* MgYAl(10-10) surface (P63/mmc), 4.4 Å thin film: SOGGA density of states within about 0.2 eV of the Fermi level 1.055 states/eV per atom
* HfIrSn(110) surface (F-43m), 4.5 Å thin film: optB88-vdW density of states within about 0.2 eV of the Fermi level 1.391 states/eV per atom
* Cr2Pd2C (R-3m): HSE06 density of states within about 0.2 eV of the Fermi level 0.674 states/eV per atom
* RhMnSe4 (P2/m), freestanding sheet, 2 layers thick: rev-vdW-DF2 (remark: doubtful: this method may have relaxed the cell to another structure than the given one) density of states within about 0.2 eV of the Fermi level 0.413 states/eV per atom, spin polarisation near the Fermi level 48.32 %, largest spin moment on one atom 2.528 μB